Calculated properties

Compound	Symmetry	System	Theory	Remark	Defect formation enthalpy ΔHf [eV]
K2PdF6 (potassium hexafluoropalladate(IV))	No. 164	neutral F-site vacancy, supercell size: 27 atoms, reference: pure elements	PBEsol	-	2.77
In7GaAs6Sb2	No. 6	neutral Sb-site vacancy (next to 4 In), supercell size: 32 atoms, reference: pure elements	HSE06	doubtful: it includes the strain energy of another functional's geometry	2.55
Zn3Al2Sn3N8	No. 81	neutral Sn-site vacancy (site 2 of 2), supercell size: 32 atoms, reference: pure elements	r2SCAN+D3(BJ)	-	6.88
La2Pt4ZnGa3	No. 115	neutral Pt on the La site, supercell size: 30 atoms, reference: pure elements	r²SCAN	-	3.35
CdZn5S4Se2	Pm	neutral Zn vacancy (site 3 of 5), 24-atom cell, from the pure elements	BEEF-vdW	-	3.74
RhPt3Al4	No. 146	neutral Rh-site vacancy, supercell size: 32 atoms, reference: pure elements	MS-B86bl	doubtful: it includes the strain energy of another functional's geometry	1.85
Hf2Zr3C2N3	No. 8	neutral native N interstitial, supercell size: 30 atoms, reference: pure elements	r2SCAN-L	doubtful: it includes the strain energy of another functional's geometry	2.15
Li2InAlSe4	No. 121	neutral Al on the In site, supercell size: 40 atoms, reference: pure elements	PET-OMat-S (machine-learned potential)	-	-0.70